First-principles data

compound & symmetry & theory & calculated excess of a free layer's least direct gap over its band gap [eV] & depth of a free layer's highest filled level below the vacuum's [eV] & step in the vacuum level across a free layer [eV] & calculated excess of a free layer's band gap over the crystal's [eV] & net moment of a free layer [μB per nm²] \\
\hline
AgNb₂Br₂F₁₂ & P-1 & rev-vdW-DF2 & 0.02 & 8.59 & 0.00 & -0.07 & 0 \\